DFT results

HSE06+D3(BJ) run on indium sulfide (In2S3) (space group Pbam), isolated sheet, 2-layer slab finished: mean electron mass = 0.26 electron masses
PBEsol run on ordered Hf0.25Zr0.75S2 (space group P2/m), isolated sheet, 2-layer slab (remark: doubtful) finished: mean electron mass = 0.49 electron masses
r²SCAN+rVV10+SOC run on InSbTe3 (space group Pnma), isolated sheet, 3-layer slab finished: mean electron mass = 0.48 electron masses
vdW-DF2 run on BaAgF5 (space group P-1) (remark: doubtful) finished: mean electron mass = 3.78 electron masses
r2SCAN run on In2Ga3P3S3 (space group Pmm2) finished: mean electron mass = 0.18 electron masses
HLE16 run on aluminum thiophosphate (AlPS4) (space group C2/m) finished: mean electron mass = 0.67 electron masses
HISS run on lead(II) oxide (PbO) (space group P63mc) finished: mean electron mass = 0.52 electron masses
PBEsol run on ordered In0.1Ga0.1Al0.8N (space group P4/m) finished: mean electron mass = 0.38 electron masses
r2SCAN run on Cd2ZnSeSTe (space group Cm) (remark: doubtful: the gap is so narrow that the bands may be inverted) finished: mean electron mass = 0.09 electron masses
PBEsol+D3(BJ) run on CdGaAsS (space group R3m) finished: mean electron mass = 0.04 electron masses
MS1 run on ordered BaPbHf1.5Zr0.5O6 (space group P-4m2) finished: mean electron mass = 0.37 electron masses
r2SCAN run on GeSbTe (space group Pnna), isolated sheet, thickness 1 layer finished: mean electron mass = 1.37 electron masses